First-principles data

tetragonal MgTi2In4 (I4/mmm, tetragonal) was studied in r2SCAN, where its ⟨q_Bader⟩(Mg) equals 1.50 e, its ⟨q_Bader⟩(Ti) equals 1.03 e and its ⟨q_Bader⟩(In) equals -0.89 e.